First-principles data

trigonal Li2 N2 Th1 in P-3, #147 (under 3 GPa pressure) was studied in PBEsol, where its lowest optical phonon frequency at Γ (imaginary shown as negative) equals 22.55 cm-1, its average high-frequency dielectric constant equals 7.159, its direction-averaged n(0) equals 2.675 and its extraordinary minus ordinary refractive index equals -0.396. Within revPBE, InBN2 in P-4m2 is found to have a lowest optical phonon frequency at Γ (imaginary shown as negative) of 239.1 cm-1. Within PBEsol, tetragonal Cl3 H1 Rb4 in P4/mmm, #123 is found to have a lowest optical phonon frequency at Γ (imaginary shown as negative) of 27.88 cm-1, an average high-frequency dielectric constant of 2.503, a direction-averaged n(0) of 1.582 and an extraordinary minus ordinary refractive index of -0.006. Within Tersoff (force field), SiGe in P-3m1 (+0.8% biaxial strain in the (11-20) plane) is found to have a lowest optical phonon frequency at Γ (imaginary shown as negative) of 142.8 cm-1. Within PET-OMat-S (machine-learned potential), orthorhombic O4 Si1 Ti1 in Cmmm, #65 (biaxially strained by -0.8% in the (010) plane) is found to have a lowest optical phonon frequency at Γ (imaginary shown as negative) of 134.9 cm-1. trigonal Hg1 Mg1 S2 in P3m1, #156 was studied in PBE, where its lowest optical phonon frequency at Γ (imaginary shown as negative) equals 48.20 cm-1. rhombohedral As2 Mg1 Ru1 in R3m, #160 was studied in PET-OMat-S (machine-learned potential), where its lowest optical phonon frequency at Γ (imaginary shown as negative) equals 22.61 cm-1. orthorhombic Cu3 Ru1 in Pmmm, #47 was studied in PET-OMat-S (machine-learned potential), where its lowest optical phonon frequency at Γ (imaginary shown as negative) equals 87.11 cm-1.